baddeleyite (zirconium dioxide), W dopant on a Zr site, charge -1, spin 3/2, about C1 symmetry, nucleus: Zr with 7 O at 2.05 to 2.27 Å, 3.18 Å from the atom with the most spin / r2SCAN on HSE06 geometries (remark: hardly checked against measurements for such a metal; the isotropic part lacks core polarization; in a test radical the isotropic part was over 25% off the all-electron value) / anisotropic component (A∥ − A_iso)/2 of the ⁹¹Zr hyperfine tensor -0.24 MHz
SiCl3CH3 adsorbed on tetragonal MoSi2(110) with mixed Mo/Si termination / rev-vdW-DF2 (remark: this method missed its lab check) / binding energy to the surface (negative if bound) -1.70 eV / reaction energy of formation from gaseous CH4, SiH4, HCl and H2 -4.08 eV
α-cristobalite SiO2(101) with 4.9 single silanols per nm², band of the bend of OH bonded to Hf (the lower in wavenumber of 2 such; one mode per cell) at the reacting site after the step O-Hf(NEtMe)(OH)2* + H2O → O-Hf(OH)3* + HNEtMe (earlier: Hf(NEtMe)4 binds at O-H and loses NEtMe as HNEtMe, then H2O replaces the grafted group's NEtMe with OH, releasing HNEtMe (twice)), 1.6 nm² cell / DFT (PBEsol) (remark: not checked against measurements; the product may have lower forms; less sure, as it couples to atoms that were held; rough, from few k-points) / in-plane IR intensity per cell (x + y) 130 km/mol
Ru at the Σ9 (114)[1-10] symmetric tilt grain boundary in fcc Cu, substituting for Cu 3.2 Å from the boundary plane, one solute atom per 1.08 nm² / DFT (r2SCAN) (remark: this method missed its lab check) / energy of the segregated solute minus that of the solute on a substitutional site in bulk Cu 0.06 eV